{"formula": "low-cristobalite SiO2(101) (single-silanol coverage: 4.9 nm⁻²)", "case": "band of the O-H stretch of hydrogen-bonded OH2 bonded to La (one mode per cell) at the reacting site after the step La-O-H* + Hf(NMe2)4 → La-O-Hf(NMe2)3* + HNMe2 (earlier: LaCp3 binds at O-H and loses Cp as CpH, then H2O replaces the grafted group's Cp with OH, releasing CpH (twice)), cell covering 1.6 square nanometres", "xc": "rev-vdW-DF2", "remark": "not checked against measurements; other bonds also changed, which the equation doesn't show; the product may have lower forms", "infrared intensity (per cell, field normal to the surface) [km/mol]": 310}